* CaO$_{6}$PbZr$_{2}$ (space group Amm2, no. 38): PBEsol lattice constant a 4.088 Å, lattice parameter b 8.098 Å, c-axis lattice parameter 8.311 Å, density 6.346 g/cm³, mean nearest-neighbour distance 2.116 Å, minimum distance from Zr to its nearest neighbors 1.993 Å